Q: What does DD-PBE0 on HSE06 geometries give for F on O's site next to Sc on Hf's site in HfZrO4 in Pc (polar orthorhombic phase, Hf and Zr in alternate (001) planes, charge +1, spin 1/2, on the O site with 2 Hf and 1 Zr at a mean 2.11 Å, about C1 symmetry, nucleus: F with 1 Sc at 2.15 Å, 1 Hf at 2.26 Å and 1 Zr at 2.27 Å, part of the defect, 2.95 Å from the atom with the most spin) (remark: a lower, rearranged state exists)?
A: The isotropic part of the fluorine-19 hyperfine coupling is -2.39 MHz, the anisotropic hf coupling A_aniso of ¹⁹F (A∥ = A_iso + 2A_aniso) is 1.86 MHz and the site spin magnetisation (Voronoi-cell integration) is -0.001 electrons.